First-principles data

Task: estimate the r²SCAN+rVV10 result for a supported Mo5 cluster on SiO₂(101) in the α-cristobalite phase, terminated with 4.9 Si-H groups/nm² (remark: this method missed its lab check; reactions weren't searched for, so a lower one may exist).
Answer: energy of the surface-bond-breaking configuration relative to the lowest-energy intact configuration -1.89 eV

Task: estimate the r²SCAN+rVV10 result for 4-atom Cu cluster on H-covered Si(100)-(2×1), each dimer atom bearing one H (remark: this method missed its lab check; reactions weren't searched for, so a lower one may exist).
Answer: energy of the surface-bond-breaking configuration relative to the lowest-energy intact configuration -0.94 eV